InGa$_{6}$AlN$_{8}$ (space group No. 216), neutral N vacancy (next to 3 Ga and 1 In), 32-site supercell, all Δμ = 0 relative to the elemental phases
functional: MACE-MPA-0 (machine-learned potential)
E$_{f}$: 2.17 eV

TaFe (110) (space group No. 221), d$_{slab}$ = 4.3 Å
functional: PBEsol
surface energy σ: 2.45 J m-2

Ga$_{4}$GeSb$_{2}$Te (space group No. 121), Ga-site Al, 1 in every 16 substituted
functional: r²SCAN
calculated width of the largest electronic gap close to E$_{F}$: 0.560 eV
calculated energy gap between occupied and unoccupied states: 0.560 eV

HfCo$_{6}$Zn$_{5}$, (010) film, roughly 12 Å in thickness, corresponding to a {110} face of the cubic parent
functional: WC
remark: doubtful
vacuum work function: 4.35 eV

Hf5Ru4Co (space group P4/mmm)
functional: OFR2
remark: doubtful: it includes the strain energy of another functional's geometry
heat of formation: -0.72 eV per atom

Sn$_{2}$Ge$_{3}$Se$_{2}$Te$_{3}$ (11$\bar{2}$0) (space group No. 160), d$_{slab}$ = 8.3 Å
functional: HISS
calculated minimum vertical band gap: 1.417 eV

BaSrAl$_{4}$O$_{8}$ (space group No. 1)
functional: r²SCAN
G$_{VRH}$: 44.36 GPa
Young's modulus (Voigt–Reuss–Hill average): 113.6 GPa
Γ-point frequency of the computational cell's topmost phonon branch: 940.2 cm^-1
VRH Poisson's ratio: 0.281
longitudinal sound speed in the polycrystalline material: 6.186 km/s
polycrystalline shear wave velocity: 3.417 km/s

YRhAl$_{4}$Ge$_{2}$ (space group No. 166)
functional: optB88-vdW
electronic DOS in a window of about ±0.2 eV centered on the Fermi energy: 0.253 states/eV per atom

La$_{2}$Ni$_{3}$Ga$_{2}$ (space group No. 11)
functional: HSE06
electronic DOS in a window of about ±0.4 eV centered on the Fermi energy: 0.500 states/eV per atom

TaMo$_{2}$CN$_{2}$ (space group No. 187), neutral N vacancy, supercell of 24 atoms
functional: r²SCAN
electronic DOS in a window of about ±0.4 eV centered on the Fermi energy: 0.346 states/eV per atom

titanium(II) selenide (TiSe) (space group No. 187), Se-site Te, 1 in every 18 substituted
functional: optB88-vdW
electronic DOS in a window of about ±0.4 eV centered on the Fermi energy: 0.441 states/eV per atom

Ta$_{2}$MoAlN$_{2}$ (space group No. 129), neutral interstitial C atom, 48-site supercell, all Δμ = 0 relative to the elemental phases
functional: r2SCAN+D3(BJ)-ATM+SOC
remark: doubtful: it includes the strain energy of another functional's geometry
E$_{f}$: 1.29 eV

LiAgC$_{2}$ (11$\bar{2}$0) (space group No. 187), d$_{slab}$ = 9.4 Å
functional: optB88-vdW
remark: doubtful: it includes the strain energy of another functional's geometry
surface energy σ: 0.43 J m-2

HfTaPt$_{2}$Si$_{2}$ (space group No. 31)
functional: vdW-DF3-opt1
heat of formation: -0.90 eV per atom

FeCo4Ga3 (space group P4/mmm), neutral Ga vacancy (8-fold site), 32-atom cell
functional: r²SCAN
remark: doubtful
total magnetic moment per cell: 21.22 μ_B

Ba$_{3}$Sc$_{2}$Bi$_{4}$ (110) (space group No. 12), d$_{slab}$ = 13.8 Å
functional: PBEsol
E$_{vac}$ − E$_{CBM}$: 2.96 eV

SrBiBS$_{4}$ (110) (space group No. 12), d$_{slab}$ = 11.2 Å
functional: HSE06
remark: doubtful: it includes the strain energy of another functional's geometry
surface energy σ: 0.30 J m-2

Zr$_{3}$N (space group No. 167), neutral interstitial B atom, in the nitrogen-rich limit, using a cell of 32 atoms
functional: PBEsol
E$_{f}$: -0.60 eV

CaH$_{2}$F$_{4}$ (010) (space group No. 70), d$_{slab}$ = 5.0 Å
functional: PBEsol
ionization energy: 8.99 eV

LaZn$_{5}$Ga$_{2}$ (space group No. 71)
functional: r2SCAN+D3(BJ)-ATM
heat of formation: -0.33 eV per atom

Ca$_{2}$LaBiO$_{6}$ (space group No. 148), O-site S, 2.38% S doping
functional: LDA
calculated width of the largest electronic gap close to E$_{F}$: 1.899 eV
calculated energy gap between occupied and unoccupied states: 1.899 eV

In$_{3}$Ga$_{4}$AlSb$_{8}$ (space group No. 8), neutral Al-on-Sb antisite (site 7 of 8), 48-site supercell, all Δμ = 0 relative to the elemental phases
functional: PBEsol
E$_{f}$: 1.65 eV

Ta$_{3}$B$_{4}$ (space group No. 71), B-site S (3-fold site), 1 in every 20 substituted
functional: MACE-MPA-0 (machine-learned potential)
substitutional energy: 3.16 eV

delafossite copper(I) gallium oxide (space group No. 166), Cu-site Pd, 25% Pd doping
functional: r²SCAN
total magnetic moment per cell: 1 μ_B
maximum spin magnetic moment on a single atom: 0.374 μ_B